First-principles data

Calculations on Fe2Pt3Ni4 in C2/m with HSE06 yield a computed E_g of 0.00 eV. With WC, we obtain for neutral N(i) in TaTi2C2Si in P-3m1 (48-atom host supercell, chemical potentials taken from the elemental phases) (remark: doubtful: it includes the strain energy of another functional's geometry) an energy of formation of -1.49 eV. Calculations on neutral La(Zr) in LaZrTaN3 in P21/m (24-site supercell) with TM yield a density of states within about 0.4 eV of the Fermi energy of 0.321 states/eV per atom. Calculations on Cl(Se) (site 1 of 3) in Bi3AsSe3 in P21/m (substituted fraction x = 1/12) with PBEsol+D3(BJ) (remark: doubtful: it includes the strain energy of another functional's geometry) yield a substitution energy E_sub of -1.67 eV.